Computed values

In the lab, SnMo6S8 (R-3) shows a band gap of 0 eV (Chevrel phase, rhombohedral, a metal, no gap).
Q: What does r2SCAN give for SnMo6S8 Chevrel phase?
A: The computed E_g (with SOC) is 0.00 eV.